First-principles data

Ge(111) with one H atom bonded to every first-layer Ge atom, reaction Ge-H* + ZnEt2 → Ge-ZnEt* + C2H6 (ligand exchange on a hydrogen-ended surface), 1.25 nm² simulation cell | transition-state theory on HSE06-D3(BJ)//r2SCAN+rVV10 (remark: not checked against measurements) | log10 of the reaction rate per free site in s⁻¹ from the gas at 1 Torr and 100 °C: -7.2 | log10 of the reaction rate per free site in s⁻¹ from the gas at 1 Torr and 200 °C: -5.4 | log10 of the reaction rate per free site in s⁻¹ from the gas at 1 Torr and 300 °C: -4.3 | log10 of the reaction rate per free site in s⁻¹ from the gas at 1 Torr and 400 °C: -3.4 | log10 of the rate coefficient in s⁻¹ for crossing the barrier out of the adsorbed state at 100 °C: -2.0 | log10 of the rate coefficient in s⁻¹ for crossing the barrier out of the adsorbed state at 200 °C: 1.1